MnTe2 (Pnnm): theory against experiment

Bulk modulus. Calculations give 40.5 GPa with r2SCAN+rVV10 and 39 GPa with r²SCAN. In the lab it is 36 GPa (marcasite).